Calculated properties

[r²SCAN, against HSE06's band edges] AlTiAsO6 (P321), interstitial F: defect's donor level, below the conduction-band bottom = 1.43 eV, defect's acceptor level, above the valence-band top = 2.54 eV, defect's deepest level, from the nearer band edge = 1.43 eV
[r²SCAN+U] NiNb7V7AsO32 (P1): computed band gap = 0.82 eV
[HSEsol] TlMg11Se8S4 (P1): computed band gap = 1.05 eV
[r²SCAN+U] MgVO2 (R-3m): density = 4.61 g/cm³, energy above competing phases = -1 meV/atom
[r²SCAN+rVV10] CsAuTlIn3 (P4/nmm): density = 8.06 g/cm³, energy above competing phases = 33 meV/atom, cohesive energy = 2.72 eV/atom, states at Fermi level = 0.43 per eV per atom
[DFT-r2SCAN] La2Cu2Se3S (P21): net magnetic moment = 0.00 μB/atom
[DFT-r2SCAN] Mo3Al6Si4 (P63/mmc): bulk modulus = 138 GPa
[DFT-PBEsol] RuSiAsP (1 2 0) surface (Pmc21): work function = 4.87 eV